Computed values

PbSn3SeS3 [Amm2] was studied in HSE (remark: doubtful: it includes the strain energy of another functional's geometry), where its mixing energy relative to PbSn3Se4 and PbSn3S4 in the Cmmm structure equals -5.536 meV atom⁻¹.

Within WC, PbSn3Se2S2 [Cmmm] (remark: doubtful: the cell and its end members may not have kept one structure) is found to have a mixing energy relative to PbSn3Se4 and PbSn3S4 in the Cmmm structure of 18.27 meV atom⁻¹.